Simulation summary

non-crystalline Ga-Zn oxide of metal composition Ga:Zn = 1:2, Zn atom (bonded to 5 O; 3.25 Å from the defect) at interstitial H (charge -1; as a hydroxyl; nearest metals Zn at 2.4 Å, Zn at 2.4 Å, Ga at 2.5 Å, Zn at 2.9 Å and Zn at 3.1 Å) by r²SCAN (remark: such values missed their lab check; a learned potential made the glass; metals trap two of the electrons, and in HSE06 such forms are almost never as stable as charge +1; includes a lasting rearrangement of the glass) → C_Q(⁶⁷Zn) -11.2 MHz, electric-field-gradient (EFG) asymmetry η 0.37